With HSE06, we obtain for tin replacing hafnium complexed with tin replacing hafnium (Sn_Hf–Sn_Hf) in baddeleyite-type hafnia (charge +1, spin 1/2, about C1 symmetry, nucleus: O with 2 Sn at 2.05 to 2.10 Å and 1 Hf at 2.10 Å, 2.7 Å from the atom with the most spin) a principal ¹⁷O hyperfine value (smallest in size) of 2.33 MHz, a principal ¹⁷O hyperfine value (middle in size) of 2.75 MHz, a principal ¹⁷O hyperfine value (largest in size) of -20.6 MHz and a core-polarization part of the isotropic ¹⁷O hyperfine coupling of 6.25 MHz.